{"compound": "trigonal LiAlF₄", "space_group": "P3₁21, no. 152", "method": "r²SCAN+rVV10", "magnetization M [μB/atom]": 0.00}
{"compound": "hexagonal TlScO₂", "space_group": "P6₃/mmc, no. 194", "method": "r2SCAN", "magnetization M [μB/atom]": 0.00}